[vdW-DF-cx] W3SnS7Se [P3m1]: average DOS within approximately ±0.4 eV of the Fermi level = 0.106 states/eV per atom
[LDA] Ti2Se3Te [P-6m2]: average DOS within approximately ±0.4 eV of the Fermi level = 0.691 states/eV per atom
[r2SCAN+rVV10+SOC] Hg3Sb2AsP3 [P31m]: average DOS within approximately ±0.4 eV of the Fermi level = 0.170 states/eV per atom
[r²SCAN] TiNbWAl9 [Fmm2]: average DOS within approximately ±0.4 eV of the Fermi level = 0.204 states/eV per atom
[SOGGA11] MoPd3 [P6_3/mmc]: average DOS within approximately ±0.4 eV of the Fermi level = 0.970 states/eV per atom, Voigt–Reuss–Hill shear modulus = 76.56 GPa, Young's modulus (Voigt–Reuss–Hill average) = 203.4 GPa, elastic stiffness constant C11 = 318.0 GPa, elastic stiffness constant C12 = 149.7 GPa, elastic stiffness constant C13 = 125.2 GPa
[WC] TiZn5 [P2/m]: average DOS within approximately ±0.4 eV of the Fermi level = 0.463 states/eV per atom
[r2SCAN+rVV10] Ta10CoIr [C2/m]: average DOS within approximately ±0.4 eV of the Fermi level = 0.682 states/eV per atom, spin polarization around the Fermi energy = 4.36 %, maximum site-projected spin moment = 1.430 μB, ΔE_mix vs. Cmmm Ta5Ir and Cmmm Ta5Co = 3.269 meV atom⁻¹
[optB88-vdW] ZrMoCN [P-6]: average DOS within approximately ±0.4 eV of the Fermi level = 0.467 states/eV per atom